DFT results

We ran DFT-LDA on the (110) surface of Mg5ZnO6 (P-4m2) (11.9 Å film) and found that its electron affinity is 3.3 eV.

We ran r2SCAN+D3(BJ) on a freestanding sheet of LiTlCl4 (C2/m, no. 12) (1-layer) and found that its electron affinity is 5.6 eV.

We ran HSE12s on a Sb(Hf) center in a sheet of HfZr2S6 (1/4 substitution) and found that its electron affinity is 6.1 eV.

We ran N12-SX on the (10-10) surface of Pb2CdTe3 (P-3m1) (11.6 Å film) and found that its electron affinity is 3.8 eV.

When the (100) surface of La2SnSe5 (Pbam) (8.1 Å film) is calculated with DFT-LDA, the electron affinity is 5.6 eV.

We ran r2SCAN meta-GGA on the (10-10) surface of rubidium iron molybdate (P-3, no. 147) (film thickness 4.9 Å) (remark: not the ground state; doubtful) and found that its electron affinity is 6.5 eV.

We ran r2SCAN meta-GGA on a freestanding sheet of AsP (P3m1, no. 156) (4-layer-thick film) (remark: doubtful: the smearing may have much effect on the result) and found that its electron affinity is 5.4 eV.

We ran r2SCAN+rVV10 on the (110) surface of BaScAgS2Se (Cmcm, no. 63) (film thickness 7.7 Å) and found that its electron affinity is 2.6 eV.